Computed values

Crystal  Space group  Theory  NLO coefficient d<sub>powder</sub> [pm/V]  Maximum SHG coefficient d for parallel pump and harmonic polarizations [pm/V]  Miller δ [pm/V]
orthorhombic KSr(BH<sub>4</sub>)<sub>3</sub>  Pna2<sub>1</sub>  DFT-r2SCAN  0.05  0.08  0.014
tetragonal CuGaGeTe<sub>4</sub>  I-4  DFT-r2SCAN  280  383  0.163